Calculated properties

- ScAgO2 (P6_3/mmc, #194), +0.5% (0001) biaxial strain: r²SCAN CBM effective mass 0.60 m₀
- Ga3Al4As7 (I-4m2): LDA CBM effective mass 0.07 m₀